First-principles data

SevenNet-0 (machine-learned potential) gives monoclinic barium bismuthate (space group C2/m, monoclinic) (+1% isotropic strain within the (001) plane) an energy relative to the unstrained cell of 1.643 meV/atom and a mean in-plane stress, positive in tension of 1.511 GPa.
MACE-MPA-0 (machine-learned potential) gives Mn2Fe3 (space group Fmmm) (-3.6% biaxial strain in the (001) plane) an energy relative to the unstrained cell of 27.90 meV/atom and a mean in-plane stress, positive in tension of -12.85 GPa.
GFN1-xTB (tight binding) gives Ti2CN (space group Pmm2, orthorhombic) (+0.8% strain applied along the [010] axis) an energy relative to the unstrained cell of 0.693 meV/atom and a uniaxial stress, positive in tension of 2.582 GPa.
EAM (force field) gives PtAu (space group P-6m2) (+1.5% biaxial strain in the (0001) plane) an energy relative to the unstrained cell of 5.799 meV/atom and a mean in-plane stress, positive in tension of 3.483 GPa.
PET-MAD-S 1.6 (machine-learned potential) predicts that indium aluminum oxide (InAlO3) (space group P6_3/mmc, hexagonal) (-0.5% isotropic strain within the (0001) plane) has an energy relative to the unstrained cell of 0.609 meV/atom and a mean in-plane stress, positive in tension of -1.815 GPa.
DFT (PBE) gives a two-dimensional structure of tungsten molybdenum sulfide (WMoS4) (uniaxial strain of +0.5% in the sheet plane, transverse to the shortest primitive vector) an energy relative to the unstrained cell of 0.310 meV/atom and a uniaxial stress, positive in tension of 0.657 N/m.
SevenNet-l3i5 (machine-learned potential) predicts that MnZnO2 (space group P3m1) (-1.5% biaxial strain in the (0001) plane) has an energy relative to the unstrained cell of 2.403 meV/atom and a mean in-plane stress, positive in tension of -1.973 GPa.
PET-OMat-S (machine-learned potential) gives dimolybdenum nitride (space group I4_1/amd, tetragonal) (+1% isotropic strain within the (110) plane) an energy relative to the unstrained cell of 3.136 meV/atom and a mean in-plane stress, positive in tension of 4.159 GPa.
PET-MAD-S 1.6 (machine-learned potential) gives SbTiNbO6 (space group P-1, triclinic) (+1% isotropic strain within the (001) plane) an energy relative to the unstrained cell of 1.492 meV/atom and a mean in-plane stress, positive in tension of 1.926 GPa.
DFT (PBE) gives potassium scandium tin oxide (KScSn2O6) (space group Pmm2, orthorhombic) (+0.75% isotropic strain within the (010) plane) an energy relative to the unstrained cell of 0.749 meV/atom and a mean in-plane stress, positive in tension of 1.397 GPa.
rigid-ion Morse (force field) predicts that magnesium zinc oxide (MgZn2O3) (space group P6_3mc, hexagonal) (+3% biaxial strain in (10-10), no Poisson relaxation) has an energy relative to the unstrained cell of 17.91 meV/atom and a mean in-plane stress, positive in tension of 7.628 GPa.
PET-OMat-S (machine-learned potential) predicts that TiVO4 (space group P21/c) (-1% biaxial strain in the (001) plane) has an energy relative to the unstrained cell of 2.500 meV/atom and a mean in-plane stress, positive in tension of -3.785 GPa.
PET-OMAD-S (machine-learned potential) predicts that rubidium potassium titanium chloride (RbKTiCl6) (space group F-43m, cubic) (+1% strain applied along the [001] axis) has an energy relative to the unstrained cell of 0.122 meV/atom and a uniaxial stress, positive in tension of 0.145 GPa.
DFT (PBEsol) predicts that titanium vanadium tantalum carbide (Ti2VTa2C5) (space group R-3m, rhombohedral) (-0.75% isotropic strain within the (0001) plane) has an energy relative to the unstrained cell of 2.241 meV/atom and a mean in-plane stress, positive in tension of -4.827 GPa.
DFT-LDA gives SnHfSi2O8 (space group I-4m2, tetragonal) (-1.5% biaxial strain in (001), no Poisson relaxation) an energy relative to the unstrained cell of 7.684 meV/atom and a mean in-plane stress, positive in tension of -8.209 GPa.
GFN1-xTB (tight binding) predicts that Ga2PAs (space group Pmc2_1, orthorhombic) (+1.2% strain applied along the [010] axis) has an energy relative to the unstrained cell of 0.933 meV/atom and a uniaxial stress, positive in tension of 1.085 GPa.